* AuGaS2 (Fdd2): r²SCAN hole mass (along c) 1.1 m_e, hole mass (along b) 1.4 m_e, hole mass (along a) 1.5 m_e